We ran r2SCAN+rVV10 on Fm-3m NaI(100) on F-43m CdTe(110) and found that its work of separation per unit area is 0.255 J/m², its shortest nearest-neighbor distance across the interface is 3.17 Å and its interface dipole barrier is -0.579 eV.
We ran r2SCAN+rVV10 on P21/c Ag2SiS3(10-1) on P-3m1 La2O3(0001) and found that its work of separation per unit area is 0.690 J/m², its shortest nearest-neighbor distance across the interface is 1.65 Å and its interface dipole barrier is 1.14 eV.
We ran r2SCAN+rVV10 on I4/mmm In(110) on Pmc21 AlGaN2(100) [wurtzite (11-20)] (remark: this method failed a lab check: work of separation) and found that its work of separation per unit area is 1.25 J/m².
We ran r2SCAN+rVV10 on R3m BaTiO3(11-20) on Fm-3m BaO(100) and found that its work of separation per unit area is 0.551 J/m², its shortest nearest-neighbor distance across the interface is 2.56 Å and its interface dipole barrier is 1.30 eV.
We ran r2SCAN on Y3CoNi2Al3 in P-62m and found that its compression modulus is 99 GPa.
We ran HSE06+SOC on In0.875Ga0.125As0.4375P0.5625/AlAs on In0.25Ga0.75As(001) and found that its conduction band discontinuity ΔE_c (positive if higher in the second layer) is 0.506 eV, its valence band discontinuity ΔE_v (positive if higher in the first layer) is 0.375 eV, its theoretical E_g(first layer) is 0.962 eV and its theoretical E_g(second layer) is 1.84 eV.
When a cubic Pt(111)/orthorhombic YAlO3(110) junction, coincidence cell 3 is calculated with r2SCAN+rVV10, the shortest nearest-neighbor distance across the interface is 2.02 Å and the interface dipole barrier is 1.18 eV.
When an orthorhombic WP2(010)/orthorhombic MoP2(010) junction is calculated with r2SCAN+rVV10, the work of separation per unit area is 3.50 J/m², the shortest nearest-neighbor distance across the interface is 2.50 Å and the Φ(film) − Φ(substrate) is 0.108 eV.
When orthorhombic Cr5B6(131) in Cmmm, No. 65 is calculated with r2SCAN, the surface energy is 2.51 J/m².
We ran r2SCAN+rVV10 with HSE06 band edges on tetragonal LaSF(001) contacted by cubic Pt(100) (remark: this method failed a lab check: a barrier's change between two metals on one substrate) and found that its n-type SBH is 0.0236 eV and its p-type SBH is 2.33 eV.
When the In0.4375Ga0.5625As0.625P0.375/In0.4375Al0.375Ga0.1875P interface on GaAs(001) is calculated with HSE06+SOC, the valence band discontinuity ΔE_v (positive if higher in the first layer) is 0.645 eV and the theoretical E_g(first layer) is 1.20 eV.
When hexagonal LuBO3 in P63/m, No. 176 is calculated with r2SCAN, the magnetic moment is 0.00 μB per atom.
We ran r2SCAN+rVV10 on a rhombohedral SmSI(0001)/TiO2(101) [P42/mnm] junction and found that its work of separation per unit area is 0.209 J/m², its shortest nearest-neighbor distance across the interface is 3.25 Å and its interface dipole barrier is -0.112 eV.
We ran r2SCAN on Ho3Pt2Al4 in P-6 and found that its volume is 19.8 Å^3/atom.
We ran r2SCAN with HSE06 band edges on InAlP2(110) covered by Au (remark: this method failed a lab check: a barrier's change between two contacts on one III–V crystal; this method failed a lab check: a barrier's change between two nitrides or other such compounds on Si or Ge) and found that its n-type SBH is 1.21 eV and its p-type SBH is 1.02 eV.
We ran r2SCAN+rVV10 on an orthorhombic Co2Si(100)/cubic BN(110) junction, coincidence cell 2 and found that its shortest nearest-neighbor distance across the interface is 1.92 Å and its interface dipole barrier is -1.21 eV.
When tetragonal TiIr3Al2 in P4/mmm, No. 123 is calculated with r2SCAN, the heat of formation is -1.03 eV per atom.
When a hexagonal Hf3Al3C5(0001)/cubic ZnSe(110) junction is calculated with r2SCAN+rVV10, the shortest nearest-neighbor distance across the interface is 2.37 Å and the interface dipole barrier is -1.47 eV.
When TiO2(100) [P42/mnm]/cubic C(110) is calculated with r2SCAN+rVV10 with HSE06 band edges, the valence band discontinuity ΔE_v (positive if higher in the film) is -1.68 eV and the conduction band discontinuity ΔE_c (positive if higher in the film) is -3.61 eV.
When rhombohedral CdCl2(0001)/monoclinic Ag2ZnSiS4(010) is calculated with r2SCAN+rVV10 with HSE06 band edges, the valence band discontinuity ΔE_v (positive if higher in the film) is -2.28 eV and the conduction band discontinuity ΔE_c (positive if higher in the film) is -0.396 eV.
When orthorhombic V2SiO4 in Cmmm, No. 65 is calculated with HSE06, the theoretical min. direct gap is 3.62 eV.
When rhombohedral LaAlO3 is calculated with PBEsol, the heat of formation is -3.40 eV per atom. In experiments on it, the formation enthalpy is -3588 kJ/mol for La2Al2O6, or -3.7185 eV/atom (298 K).
When a-SiO2/(Cs,Sc)O_x/a-HfO2 (Cs:Sc = 75:25 in the interlayer) is calculated with r2SCAN (remark: a learned potential made the glass), the thickness gain is 3.47 Å and the energy per cation relative to the crystalline oxide is -1.26 eV.
When F-43m AlP(110) on I-42d CdGeAs2(100) is calculated with r2SCAN+rVV10, the work of separation per unit area is 0.912 J/m², the shortest nearest-neighbor distance across the interface is 2.35 Å and the interface dipole barrier is 0.603 eV.
We ran r2SCAN+rVV10 on a cubic ZnRh2O4(110)/tetragonal AlInAs2(112) [zincblende (110)] junction and found that its work of separation per unit area is 2.84 J/m², its shortest nearest-neighbor distance across the interface is 1.83 Å and its interface dipole barrier is -0.467 eV.
We ran a dielectric-dependent hybrid+SOC on the β-In0.25Al0.75GaO3/β-Ga0.5Al1.5O3 interface on β-Al1.25In0.25Ga0.5O3(001) (remark: this method failed a lab check: barrier for holes) and found that its valence band discontinuity ΔE_v (positive if higher in the first layer) is 0.267 eV.
When cubic ZrH3 in Pm-3n, No. 223 is calculated with r2SCAN, the shear modulus is 71 GPa and the modulus of elasticity in tension is 183 GPa.
When cubic RbF(100)/monoclinic ZnAs2(100) is calculated with r2SCAN+rVV10 with HSE06 band edges, the valence band discontinuity ΔE_v (positive if higher in the film) is -5.06 eV and the conduction band discontinuity ΔE_c (positive if higher in the film) is 1.80 eV.
When Fm-3m LiF(100) on P63/m LaBr3(10-11) is calculated with r2SCAN+rVV10 with HSE06 band edges, the valence band discontinuity ΔE_v (positive if higher in the film) is -3.40 eV and the conduction band discontinuity ΔE_c (positive if higher in the film) is 4.05 eV.
We ran r2SCAN on hexagonal Mn2Fe3Ge in P63/mmc, No. 194 (remark: the magnetic order is undecided) and found that its maximum local magnetic moment is 3.71 μ_B, its magnetization is 2.11 T, its absolute spin polarisation at the Fermi level is 14 % and its ferromagnetic stabilization energy relative to the lowest competing magnetic order is 3 meV per magnetic atom.
When the 2D heterostructure PtS2/WSSe is calculated with r2SCAN+rVV10, the adhesion energy is 16.5 meV/Å^2, the vertical distance between the layers is 3.47 Å and the interfacial dipole step ΔV is 0.120 eV.
When the 2D heterostructure SnS/GaS is calculated with r2SCAN+rVV10, the adhesion energy is 14.9 meV/Å^2, the vertical distance between the layers is 3.47 Å and the interfacial dipole step ΔV is 0.0536 eV.